Crystal & Symmetry & Functional & Remark & Result \\
\hline
Pb$_{2}$CrMoO$_{8}$ & I$\bar{4}$m2, #119 & r²SCAN & doubtful & density 5.808 g/cc; average nearest-neighbour interatomic distance 1.857 Å; lattice parameter along the a axis 7.653 Å; c-axis length 6.739 Å; mean bond length between the Pb site and its 8 nearest neighbours 2.616 Å \\
IrCo$_{2}$Ag & P4/mmm, #123 & LDA (VWN) & - & total magnetic moment per atom 1.1 Bohr magnetons per atom \\